Calculated properties

The (001) face of alpha-CV2 (film thickness 10.0 Å) was studied in hybrid DFT (HSE06), where its DOS near EF (about ±0.2 eV) equals 0.264 states/eV per atom.

The (100) face of Y-Cu-Zn compound YCu2Zn [Pnma] (film thickness 3.4 Å) was studied in MVS, where its calculated band-gap energy equals 0.00 eV.

The (010) face of InGa2As2Sb [Cm] (film thickness 10.5 Å) was studied in hybrid DFT (HSE06), where its surface formation energy equals 0.54 J m-2.

Within DFT (PBEsol), the Si_In defect (site 5 of 5) in In5GaAs3Sb3 [Pmm2] (1 of 10 replaced) is found to have a calculated energy gap between occupied and unoccupied states of 0.000 eV.

The S_O defect in Fe3AuO (iron gold oxide) [Cmcm] (1 of 6 replaced) was studied in r2SCAN+rVV10 (remark: doubtful: it includes the strain energy of another functional's geometry), where its energy of substitution equals 2.51 eV.

Within hybrid DFT (HSE06), the (110) face of Ti-Pt-Cu compound TiPt2Cu [P4/mmm] (film thickness 6.8 Å) is found to have a calculated band-gap energy of 0.00 eV.

Within DFT-LDA, the Co-Ni-Cu compound CoNiCu2 [P-6m2] (remark: doubtful: it includes the strain energy of another functional's geometry) is found to have a formation energy from the elements of 0.12 eV atom⁻¹.

The P_Te defect in Ti2Te3 (titanium telluride) [R-3] (1 of 18 replaced) was studied in hybrid DFT (HSE06), where its DOS near EF (about ±0.4 eV) equals 0.452 states/eV per atom.

The As_Se defect (site 4 of 4) in Mg3Pb4S3Se4 [Cm] (1 of 12 replaced) was studied in r2SCANh, where its calculated energy gap between occupied and unoccupied states equals 0.000 eV.

Ca2Cu4SiGe [P-3m1] was studied in DFT (PBEsol), where its DOS near EF (about ±0.2 eV) equals 0.361 states/eV per atom, its G_VRH equals 40.17 GPa, its modulus of elasticity (Hill average) equals 101.0 GPa, its second-order elastic constant C11 equals 183.5 GPa, its second-order elastic constant C12 equals 66.45 GPa and its second-order elastic constant C13 equals 19.69 GPa.

Within hybrid DFT (HSE06), the (001) face of YAgSi (yttrium silver silicide) [Pnma] (film thickness 11.9 Å) is found to have a calculated band-gap energy of 0.00 eV.

Ge substituting for Ta in Ta2Si [I4/mcm] (1 in 16) was studied in DFT (PBEsol), where its DOS near EF (about ±0.4 eV) equals 0.577 states/eV per atom.

Al substituting for Fe in MnFePt2Ni4 [C2/m] (1 in 4) was studied in DFT (r2SCAN), where its a equals 5.416 Å, its b equals 5.415 Å, its unit cell dimension c equals 7.328 Å, its mean dopant-site bond length (CN = 12) equals 2.576 Å and its volume change per atom equals -0.057 %.

The (10-11) face of Pt2NiSi4 (platinum nickel silicide) [R-3m] (film thickness 9.7 Å) was studied in DFT (PBEsol), where its DOS near EF (about ±0.2 eV) equals 0.405 states/eV per atom.

Ag3Bi3ZrS8 [R-3m] was studied in DFT (r2SCAN) (remark: doubtful), where its electron effective mass m* equals 0.27 mₑ.

Within r2SCAN+rVV10, the C_B defect (3-fold site) in MgCrFe2B4 (magnesium chromium iron boride) [Pmmm] (1 of 16 replaced) is found to have a maximum local spin moment of 1.933 Bohr magnetons.

Within DFT (r2SCAN), the (001) face of Sr-Zn-Ga compound SrZnGa2 [Cmcm] (film thickness 6.7 Å) is found to have an average nearest-neighbor distance of 2.812 Å, a slab thickness d between the centres of the outermost atoms of 5.171 Å and a minimum nearest-neighbour distance of 2.668 Å.

The Sc_Mo defect (site 1 of 3) in Mo3SnS7Te [P3m1] (1 of 9 replaced) was studied in SevenNet-0 (machine-learned potential) (remark: doubtful: it includes the strain energy of another functional's geometry), where its energy of substitution equals -0.84 eV.

Within DFT (PBEsol), a (010) film of Ba5ZnIn2 (about 7 Å thick (on the ordered crystal's own axes)) is found to have an a of 5.895 Å, a b of 7.452 Å, an average nearest-neighbor distance of 3.488 Å and a vertical height h between the lowest and highest atoms of 6.282 Å.

Within HLE16, the (100) face of CuNb2O6 (copper niobate) [P-1] (film thickness 14.6 Å) (remark: not the ground state) is found to have an ionization energy of 8.19 eV.

A sheet of Pb2ZnO2Cl2 [C2/m] (2 layers) was studied in DFT-LDA, where its ionization energy equals 5.91 eV.

Within MS-B86bl, the neutral V_S defect (next to 1 Co and 3 Ni) in FeCoNi4S8 (iron cobalt nickel sulfide) [I-4m2] (relative to the pure elements, supercell of 28 atoms) (remark: doubtful: it includes the strain energy of another functional's geometry) is found to have a defect formation enthalpy ΔHf of 2.04 eV.

Within DFT-LDA, an isolated sheet of SbVS4 [P2/m] (2L) (remark: doubtful) is found to have a DOS near EF (about ±0.2 eV) of 0.337 states/eV per atom.

The Cd_Sb defect (5-fold site) in Sr2Rh4BiSb3 (strontium rhodium bismuth antimonide) [C222] (1 of 9 replaced) was studied in DFT (PBEsol), where its DOS near EF (about ±0.4 eV) equals 0.635 states/eV per atom.

SrLuF5 (strontium lutetium fluoride) [C2/c] was studied in DFT (r2SCAN), where its a equals 4.259 Å, its b equals 15.52 Å, its unit cell dimension c equals 5.622 Å, its mass density equals 6.401 g/cc, its average nearest-neighbor distance equals 2.266 Å and its β (conventional cell) equals 93.11 degrees.

Within DFT (r2SCAN), the (11-20) face of Co-Cu-Al compound Co3CuAl2 [P3m1] (film thickness 7.8 Å) is found to have a net magnetization of 0.83 μ_B/atom.

Within DFT (PBEsol), the Pd-Sn compound Pd8Sn [I4/mmm] is found to have a bulk modulus K of 195 GPa.

Within SCAN+rVV10, the Ca-Y-Ag-In compound CaYAgIn [F-43m] is found to have a DOS near EF (about ±0.4 eV) of 0.498 states/eV per atom.

Within SCAN, K3NbO2Se2 [Fmm2] (remark: doubtful: it includes the strain energy of another functional's geometry) is found to have a formation energy from the elements of -1.90 eV atom⁻¹.

Within DFT-LDA, the (100) face of In2AlPAs2 [I-4m2] (film thickness 4.2 Å) is found to have an ionization energy of 5.37 eV.

Within DFT (PBEsol), the (11-20) face of hexagonal perovskite barium nickelate (film thickness 8.4 Å) is found to have a calculated minimum direct energy gap of 0.593 eV.

Within SevenNet-0 (machine-learned potential), I substituting for Cl in Cs2NaBiCl6 [Fm-3m] (1 in 18) is found to have an energy of substitution of 0.98 eV.